compound, symmetry, system, method, remark, result
Si, -, "O interstitial (O_i), with the pure elements as reservoirs", r2SCAN with HSE06 band edges, a lower state may be missing; not checked against measurements, defect formation enthalpy with the Fermi energy at midgap -2.64 eV; ground-state defect charge for EF − EV = Eg/2 0.00 e
Ca-doped anatase TiO2 with 1 Ca on the Ti sublattice and 2 H at interstitial sites per 8 f.u., -, "lowest arrangement found, stress-free, space group P1, the ideal anatase cell's axes a ≤ b, single domain at 0 K and fixed strain", GGA-PBEsol, "the same calculation in r2SCAN+rVV10 missed its lab check; the cell is polar, so this may be a frozen ferroelectric's response", lowest principal value of the static dielectric constant κ 22.9; intermediate principal value of the static permittivity tensor 37.1; highest principal value of the static permittivity tensor 46.7
2-atom rhodium nucleus on the surface of monolayer MoTe2, -, unreacted with the surface, GGA-PBEsol, the same calculation in r2SCAN+rVV10 missed its lab check; an atom lies within the surface; a much lower form may have been missed, energy of the heaped or upright form less the flat-lying form -1.03 eV
bare Mo(110), -, "reaction Mo(C6H6)2 → C12H11Mo* + H* (by C-H scission) at a full inhibitor layer of acetic acid (bound by AcOH → C2H3O* + O* + ½ H2; 3.9 per nm²), less one molecule per cell,, 1.54 nm² cell", optB88-vdW//r2SCAN+rVV10, "not checked against measurements; a spectator ligand has slipped on or left its metal; an unconfirmed saddle; the inhibitors move aside, over an unknown barrier", transition-state energy relative to the adsorbed state 0.27 eV
β-Si3N4(0001) surface with 6.0 NH2 groups and 6.0 NH groups per nm², -, "etch step (*N)2(*NH)TiF + H2O(g) → (*N)2TiF(OH)···*NH2 (H2O adding across the Ti-N back bond (to *NH); Ti in place of the reacting Si atom), 1.50 nm² cell", r2SCAN+rVV10, -, Ti-O distance at the transition state (a bond that the reaction forms) 2.15 Å; N-H distance at the transition state (a bond that the reaction forms) 1.35 Å; oxygen–hydrogen separation in the transition state for the bond that breaks 1.14 Å; lower bound on the imaginary frequency of the transition state 725 1/cm
monoclinic HfO2, "P21/c, no. 14", "Li dopant on a Hf site (LiHf), net spin 0 μB at charge -1 and 1 μB at charge -2, in a metastable form at charge -2", HISS, one charge is never the lowest (negative U), "ΔQ (-1/-2) 6.80 amu^½ Å; max. atomic displacement, -1/-2 0.83 Å"
amorphous SiO2 film surface with an areal OH density of 4.1/nm², -, "reaction O-H* + Hf(NMe2)4 → O-Hf(NMe2)3* + HNMe2 (Hf(NMe2)4 = tetrakis(dimethylamido)hafnium) at a full inhibitor layer of 1,2,4-triazole (bound by triazole + OH* → C2H2N3* + H2O; 3.4 per nm²), less one molecule per cell,, 1.45 nm² cell", optB88-vdW//r2SCAN+rVV10, "not checked against measurements; from a constrained structure, not a true saddle; one patch of a glass that a learned potential made; the slab has a lower form", ΔETS (vs. separated reactants) -1.69 eV
"initially bare Ge(100), with buckled dimers (p(2×2)), after adsorbing 12.5 Cl per nm²", -, 1.28 nm² cell, r2SCAN+rVV10, "a rebuilt layer, which a real surface needn't reach; this method missed its lab check on level shifts", "vacuum level offset between the modified and unmodified surfaces (modified minus unmodified), referenced to the bulk-like region of the slab 1.54 eV"
a (101) superlattice of rutile TiO2 and SiO2, -, "1 and 3 cation planes in turn, stress-free, space group P21, the ideal rutile cell's axes, single domain at 0 K and fixed strain", r2SCAN+rVV10 with PBEsol's Born charges and ε∞, "this method missed its lab check; functionals disagree on how polar it is; the cell is polar, so this may be a frozen ferroelectric's response; undoped rutile TiO2 comes out much too soft", "relative permittivity perpendicular to the layers, evaluated between ±1 MV/cm 19.0; P(1 MV/cm) − P(0) normal to the layers 1.59 μC cm⁻²; stored energy density U at 1 MV/cm along the stacking direction 0.80 J/cm³"
"fluorine incorporated in place of oxygen in an amorphous oxide of In, Ga and Zn in the atomic ratio 1:1:4", -, "at an O site originally bonded to Ga at 1.82 Å, Zn at 1.89 Å, Zn at 1.92 Å, Fermi level at the conduction band minimum, against ½F2 and ½O2", DD-PBE0, a learned potential made the glass; not checked against measurements; one site in one model, formation energy in charge state +1 -0.19 eV; formation energy in charge state -1 1.39 eV
zinc-blende GeSi, F-43m, "Zn on Ge's site, with the pure elements as reservoirs", rev-vdW-DF2 with HSE06 band edges, not checked against measurements, defect formation enthalpy with the Fermi energy at midgap 1.32 eV; ground-state defect charge for EF − EV = Eg/2 -2 e
"SiBCN (amorphous, 8 at% H, model formula Si28B24N54C8H10)", -, "reaction B-N + H2 → B-H + H-N of one molecule with one B-N bond, at one 1.55 Å bond picked for a low transition state, with the attacked B bonded to 3 N, and the leaving N to 2 B and 1 Si at angles of 105° and 118° to the bond, before the molecule comes", r2SCAN+rVV10, the glass is a bond-switching model, partial charge of the attacked boron from Bader analysis 2.26 e; partial charge (Bader) on the leaving N -2.28 e